SrHg2Bi [Cmcm] by r2SCAN → magnetic moment 0.00 μB per atom
TiCuSi [Pnma] by PBE → magnetic moment 0.00 μB per atom